First-principles data

harmonic transition-state theory on r2SCAN+rVV10//rev-vdW-DF2 run on the reaction Ru(CH3)Cp(CO)2* → Ru(CH3)Cp(CO)* + CO* on Ru(0001) precovered with 7.5 NH per nm², 1.59 nm² cell (remark: the same calculation in rev-vdW-DF2 missed its lab check on clean surfaces' barriers; the layer has a lower arrangement that the search missed; may be too fast, as any rise to the separated fragments isn't counted) finished: log10 of the forward rate constant in s⁻¹ (200 °C) = 10.2, log10 of the forward rate constant in s⁻¹ (300 °C) = 10.6, log10 of the forward rate constant in s⁻¹ (400 °C) = 10.9, log10 of the reaction probability per collision from the gas (300 °C, if the layer doesn't block it) = 0.0
r2SCAN ΔSCF run on a-In–Ga–Zn–O with cation ratio In:Ga:Zn = 2:1:1, Zn atom (neighbours O at 1.94, 1.96, 1.98 and 2.01 Å; nearest metal Zn at 2.77 Å), sample 8, generated by quenching, no defect introduced (remark: not checked against measurements; a learned potential made the glass) finished: core-level Zn 2p binding-energy shift (relative to its element's mean in the defect-free film) = -0.34 eV
r2SCAN molecular dynamics run on rearranged form of amorphous Al2O3 with OH, recoil ejection of H2O from the surface, kick along the outward normal to the group H2O as a whole, which has 1 O-Al bond to the surface and whose O lies 1.98 Å below the highest atom, 1.11 nm² cell at 0 K, one trajectory after a recoil of 1.923 eV (remark: may be off, as the trajectory didn't conserve energy well; a learned potential made the glass) finished: kinetic energy of the H2O along the normal (at 13.3 fs) = 1.10 eV, kinetic energy of the H2O along the normal (at 31.3 fs) = 0.42 eV, kinetic energy of the H2O along the normal (at 56.8 fs) = 0.30 eV, kinetic energy of the H2O along the normal (at 86.8 fs) = 0.22 eV, kinetic energy of the H2O along the normal (at 122.8 fs) = 0.16 eV, kinetic energy of the H2O along the normal (at 161.8 fs) = 0.13 eV
r2SCAN with HSE06 band edges run on MgZn7Se8 (F-43m), Zr on Zn's site, an ordered alloy, on the 4b site with 4 Se neighbours at a mean 2.47 Å (remark: a further charge may be stable) finished: highest stable charge = 2 e, lowest stable charge = 0.00 e
r2SCAN run on β-Ga2O3 (C2/m) with Te on 4.17% of the Ga sites (1.6×10²¹ cm⁻³), periodic array of neutral dopants, site beside 6 O, at the undoped r2SCAN lattice, site symmetry m, no spin-orbit coupling (remark: not checked against measurements; another form is close in energy, and other methods may prefer it) finished: mean energy of the majority-spin Te p level in the conduction band (above the valence band edge) = 5.56 eV, bottom of the majority-spin Te p level in the conduction band (above the valence band edge) = 5.15 eV, top of the majority-spin Te p level in the conduction band (above the valence band edge) = 6.22 eV, filling of the majority-spin Te p level in the conduction band = 0.0 %, share on Te of the majority-spin Te p level in the conduction band = 36 %
G0W0@ωB97X-D3(BJ)//ωB97X-D3(BJ) run on gaseous MoCpMe(CO), name: carbonyl(cyclopentadienyl)(methyl)molybdenum (remark: not checked against measurements; a ground state's spin is unsure) finished: binding energy of occupied level 7 (counted from the highest, with levels of like energy grouped) = 9.9 eV, binding energy of occupied level 8 (counted from the highest, with levels of like energy grouped) = 10.2 eV, binding energy of occupied level 9 (counted from the highest, with levels of like energy grouped) = 10.5 eV, binding energy of occupied level 10 (counted from the highest, with levels of like energy grouped) = 13.1 eV, binding energy of occupied level 11 (counted from the highest, with levels of like energy grouped) = 13.5 eV, binding energy of occupied level 12 (counted from the highest, with levels of like energy grouped) = 13.7 eV
CCSD(T)//ωB97X-D3(BJ) run on gaseous Sc(SMe)3, name: tris(methanethiolato)scandium (remark: not checked against measurements) finished: vertical ionization energy = 8.93 eV, adiabatic ionization energy (the cation is rearranged) = 8.18 eV, vertical electron affinity = 0.75 eV, adiabatic electron affinity = 1.06 eV, anion vertical detachment energy = 1.24 eV
LDA run on GaSe 4-layer slab, AbbA/BccB/CbbC/AccA stacking, stacking listed bottom to top, anions in uppercase (remark: not checked against measurements) finished: mean electrostatic potential at layer 2's atoms minus layer 1's (from the bottom) = -22.4 mV, mean electrostatic potential at layer 3's atoms minus layer 2's (from the bottom) = 0.0 mV, mean electrostatic potential at layer 4's atoms minus layer 3's (from the bottom) = 22.4 mV